DFT results

Compound	Space group	Theory	Imaginary refractive index k of the film at 365 nm	Refractive index n of the film at 365 nm
ZrSb	#63	r²SCAN, with independent particles	2.25	3.10
Zr2Co6B	Fm-3m	r²SCAN, with independent particles	3.47	2.38